Within PBEsol+DMFT, a substitutional S impurity at the O site (SO) in CuBaO6I [P312] (with 16.7% sulfur) is found to have a largest paramagnetic-state d-shell local moment at long times of 0.898 Bohr magnetons and a max. d-shell μ_inst of 1.078 Bohr magnetons.

A substitutional Lu impurity at the Y site (LuY) (site 2 of 2) in Cu5Y4La [P4/mmm] (1 of 16 replaced) was studied in PBEsol, where its average DOS within approximately ±0.4 eV of the Fermi level equals 0.769 states/eV per atom.

Within MACE-MPA-0 (machine-learned potential), AlGa2NAs2 [Cm] is found to have a bulk modulus of 67 GPa.

Within HSE06, the (11-20) face of NiCo2Fe2 [R3m] (d_slab = 3.7 Å) is found to have an average DOS within approximately ±0.2 eV of the Fermi level of 0.228 states/eV per atom, a spin polarisation in the vicinity of the Fermi level of -10.62 % and a highest spin magnetic moment among all atomic sites of 3.325 Bohr magnetons.

Within r2SCAN, a substitutional Cd impurity at the Cu site (CdCu) (site 1 of 2) in Cu3MnTi8 [P4/mmm] (1 of 12 replaced) is found to have a unit cell dimension a of 2.953 Å, a lattice constant c of 20.91 Å, a doped-site bond distance d_avg, averaged over the 12 nearest neighbours of 2.858 Å and a change in average atomic volume of 1.256 %.

Bi3Ca2 [C2/m] was studied in r2SCAN, where its ΔHf equals -0.7 eV/atom.

Within PBEsol+DMFT, the (010) face of AlNiPt2Co2 [C2/m] (d_slab = 5.5 Å) is found to have a largest paramagnetic-state d-shell local moment at long times of 1.717 Bohr magnetons, a max. d-shell μ_inst of 1.917 Bohr magnetons and a quasiparticle mass enhancement 1/Z of 4.087.

A two-dimensional (2D) nanosheet of Ga2InTe3 [Cm] (layer number N = 1) was studied in PBEsol+D3, where its IP equals 4.9 eV.

Within HSE06, Al2AgLiSe4 [I-4] is found to have a cell volume per atom of 24 Å³/atom.

A substitutional Au impurity at the Ru site (AuRu) in Al4Ni3Ru [Cmmm] (1 of 4 replaced) was studied in r2SCAN+SOC (remark: doubtful: it includes the strain energy of another functional's geometry), where its substitution energy E_sub equals 1.3 eV.

Within PBEsol, a substitutional In impurity at the Zn site (InZn) (site 3 of 7) in Zn7MgS7Te [P1] (1 of 14 replaced) is found to have a calculated width of the largest electronic gap close to EF of 0.767 eV and a calculated energy gap between occupied and unoccupied states of 0.000 eV.

Within PBEsol, BaSrYTaO6 [I-4] is found to have a calculated band gap of 3.8 eV.

Within r2SCAN, the (110) face of Cu2Y3 [Cmmm] (d_slab = 4.2 Å) is found to have a specific surface energy of 1.3 J/m².

The (100) face of CuHfGe2 [P4/nmm] (d_slab = 3.8 Å) was studied in HSE06 (remark: doubtful: it includes the strain energy of another functional's geometry), where its specific surface energy equals 1.5 J/m².

A substitutional Au impurity at the Pt site (AuPt) (4-fold site) in Pt3TaCa2Si4 [C222] (1 of 9 replaced) was studied in PBEsol, where its substitution energy E_sub equals 1.0 eV.

Within rVV10, a neutral vacancy on the C sublattice (VC) (site 2 of 6) in Si2C3 [Cm] (supercell of 50 atoms, under silicon-rich conditions) (remark: doubtful: it includes the strain energy of another functional's geometry) is found to have a formation energy of 3.4 eV.

Within r2SCAN, a neutral vacancy on the Te sublattice (VTe) in a sheet of ordered InTe0.5S0.5 (36-atom host supercell) (remark: doubtful) is found to have an electron affinity χ of 4.9 eV.

Within vdW-DF-cx, a (001)-oriented film of In2PdCa (with a thickness of about 8 Å) is found to have an average DOS within approximately ±0.2 eV of the Fermi level of 0.700 states/eV per atom.

Within r2SCAN, a substitutional Te impurity at the Br site (TeBr) in Li5NBr2 [Immm] (1 of 8 replaced) is found to have a unit cell dimension a of 3.945 Å, a lattice constant b of 6.003 Å, a lattice constant c of 11.70 Å, a doped-site bond distance d_avg, averaged over the 6 nearest neighbours of 2.777 Å and a change in average atomic volume of 0.892 %.

Within LDA, a two-dimensional (2D) nanosheet of PbGeI4 [C2/m] (layer number N = 1) is found to have a hole conductivity effective mass (directional harmonic mean) of 1.027 m₀.

Within PBEsol, the (110) face of FeCaBa2O6 [Fm-3m] (d_slab = 11.5 Å) is found to have a specific surface energy of 1.1 J/m².

Within HSE06, Pd3SrSi [C2/m] is found to have an average DOS within approximately ±0.4 eV of the Fermi level of 0.303 states/eV per atom.

CuNdSi [P6_3/mmc] was studied in PBEsol, where its net magnetic moment μ equals 1.1 Bohr magnetons per atom.

A substitutional Cs impurity at the Rb site (CsRb) in RbICl [P-1] (1 of 10 replaced) was studied in r2SCAN+D3(BJ)-ATM, where its substitution energy E_sub equals -0.1 eV.